{"formula": "SnAlBaH(11-20)", "sg": "P3m1", "case": "9.1 Å thick", "xc": "r2SCAN+rVV10", "VBM depth below vacuum [eV]": 3.98}